DFT results

r²SCAN gives orthorhombic Ga9Zn2Y3 (Immm, orthorhombic) an interband imaginary permittivity ε″ at 0.5 eV of 81, an interband imaginary permittivity ε″ at 0.75 eV of 64, an interband imaginary permittivity ε″ at 1 eV of 53, an interband imaginary permittivity ε″ at 1.25 eV of 46, an interband imaginary permittivity ε″ at 1.5 eV of 36 and an interband imaginary permittivity ε″ at 2 eV of 29. r²SCAN gives tetragonal Ni6MnHf (P4/mmm, tetragonal) an interband imaginary permittivity ε″ at 3 eV of 21 and an interband imaginary permittivity ε″ at 5 eV of 8.9. r²SCAN predicts that orthorhombic SnNi2As (Pmmn, orthorhombic) has an interband imaginary permittivity ε″ at 0.5 eV of 61, an interband imaginary permittivity ε″ at 0.75 eV of 30, an interband imaginary permittivity ε″ at 1 eV of 21, an interband imaginary permittivity ε″ at 1.25 eV of 19, an interband imaginary permittivity ε″ at 1.5 eV of 19 and an interband imaginary permittivity ε″ at 2 eV of 16. r²SCAN gives hexagonal CuNi3 (P63/mmc, hexagonal) an interband imaginary permittivity ε″ at 0.5 eV of 107, an interband imaginary permittivity ε″ at 0.75 eV of 61, an interband imaginary permittivity ε″ at 1 eV of 37, an interband imaginary permittivity ε″ at 1.25 eV of 32, an interband imaginary permittivity ε″ at 1.5 eV of 25 and an interband imaginary permittivity ε″ at 2 eV of 19. r²SCAN gives tetragonal Ag5Mg4Y (P4/mmm, tetragonal) an interband imaginary permittivity ε″ at 3 eV of 5.3 and an interband imaginary permittivity ε″ at 5 eV of 3.2. r2SCAN+rVV10 predicts that TaNbW2S8 (Pmm2) has an interband imaginary permittivity ε″ at 0.5 eV of 21, an interband imaginary permittivity ε″ at 0.75 eV of 13, an interband imaginary permittivity ε″ at 1 eV of 2.8, an interband imaginary permittivity ε″ at 1.25 eV of 0.97, an interband imaginary permittivity ε″ at 1.5 eV of 0.66 and an interband imaginary permittivity ε″ at 2 eV of 0.53. r²SCAN gives Fe2AuAl3 (P4/mmm) an interband imaginary permittivity ε″ at 0.5 eV of 47, an interband imaginary permittivity ε″ at 0.75 eV of 40, an interband imaginary permittivity ε″ at 1 eV of 36, an interband imaginary permittivity ε″ at 1.25 eV of 30, an interband imaginary permittivity ε″ at 1.5 eV of 30 and an interband imaginary permittivity ε″ at 2 eV of 20. r²SCAN predicts that cubic In2Pd6Sr3 (Im-3m, cubic) has an interband imaginary permittivity ε″ at 3 eV of 9.4 and an interband imaginary permittivity ε″ at 5 eV of 3.2. r²SCAN predicts that orthorhombic Ag2Y2Si3 (Cmcm, orthorhombic) has an interband imaginary permittivity ε″ at 3 eV of 15 and an interband imaginary permittivity ε″ at 5 eV of 8.6. r²SCAN predicts that Mg2RuAl (P4mm) has an interband imaginary permittivity ε″ at 0.5 eV of 5.6, an interband imaginary permittivity ε″ at 0.75 eV of 11, an interband imaginary permittivity ε″ at 1 eV of 20, an interband imaginary permittivity ε″ at 1.25 eV of 19, an interband imaginary permittivity ε″ at 1.5 eV of 21 and an interband imaginary permittivity ε″ at 2 eV of 21. r²SCAN gives CaIn6Sn2 (P-3m1) an interband imaginary permittivity ε″ at 3 eV of 7.5 and an interband imaginary permittivity ε″ at 5 eV of 2.1. r²SCAN gives PdTiO4 (Cmmm) an interband imaginary permittivity ε″ at 0.5 eV of 0.04, an interband imaginary permittivity ε″ at 0.75 eV of 0.13, an interband imaginary permittivity ε″ at 1 eV of 0.67, an interband imaginary permittivity ε″ at 1.25 eV of 3.1, an interband imaginary permittivity ε″ at 1.5 eV of 1.8 and an interband imaginary permittivity ε″ at 2 eV of 3.5. r²SCAN predicts that tetragonal Pt2FeTa (P4/mmm, tetragonal) has an interband imaginary permittivity ε″ at 3 eV of 22 and an interband imaginary permittivity ε″ at 5 eV of 10. r²SCAN gives tetragonal Zn4IrNi2 (I4/mmm, tetragonal) an interband imaginary permittivity ε″ at 0.5 eV of 24, an interband imaginary permittivity ε″ at 0.75 eV of 22, an interband imaginary permittivity ε″ at 1 eV of 35, an interband imaginary permittivity ε″ at 1.25 eV of 24, an interband imaginary permittivity ε″ at 1.5 eV of 18 and an interband imaginary permittivity ε″ at 2 eV of 21. r2SCAN+rVV10 gives monoclinic AuAg2SbTe4 (P2/m, monoclinic) an interband imaginary permittivity ε″ at 3 eV of 13 and an interband imaginary permittivity ε″ at 5 eV of 4.5. r2SCAN+U+rVV10 predicts that tetragonal CrCs2Cl4 (I4/mmm, tetragonal) has an interband imaginary permittivity ε″ at 0.5 eV of 0.01, an interband imaginary permittivity ε″ at 0.75 eV of 1.0, an interband imaginary permittivity ε″ at 1 eV of 1.3, an interband imaginary permittivity ε″ at 1.25 eV of 1.5, an interband imaginary permittivity ε″ at 1.5 eV of 0.95 and an interband imaginary permittivity ε″ at 2 eV of 0.03.